Computed values

When a Zn atom (bonded to 4 O at 1.90 to 2.05 Å) in amorphous InGaZnO4 (defect-free, quenched sample 3) is calculated with r2SCAN (remark: such values missed their lab check; a learned potential made the glass), the quadrupole coupling C_Q of ⁶⁷Zn is 21.6 MHz and the field-gradient asymmetry η is 0.81.